Within r²SCAN+rVV10, a ferroelectric Pca2_1 ZrO₂(001) film sandwiched between O-terminated RuO₂(100) electrodes under short-circuit conditions (8 cation planes thick, rutile RuO2 strained to fit the film, abrupt single-domain model, polarization counted from cubic fluorite, polarized from bottom to top, with one O moved from the film's outermost layer into the electrode at the bottom interface, one per 80 Å², neutral cell, planes counted from the interface that the polarization points away from) (remark: not checked against measurements; an electrode reconstructed; the film's middle turned into the tetragonal phase) is found to have a mean cation Bader charge in cation plane 1 of 2.65 e, a mean cation Bader charge in cation plane 2 of 2.68 e, a mean cation Bader charge in cation plane 3 of 2.68 e, a mean cation Bader charge in cation plane 4 of 2.68 e, a mean cation Bader charge in cation plane 5 of 2.68 e and a mean cation Bader charge in cation plane 6 of 2.68 e.